| crystal | space group | method | enthalpy of formation [eV per atom] |
|---|---|---|---|
| MgCdAs4 | P21/c | DFT-r2SCAN | -0.26 |